Cd1 Te3 Zn2 (space group C222_1), +2.25% biaxial strain in the (100) plane by revPBE+D3 → computed VBM–CBM gap 1.04 eV
In1 N4 Sc1 Y2 (space group I-4m2) by LAK → computed VBM–CBM gap 1.43 eV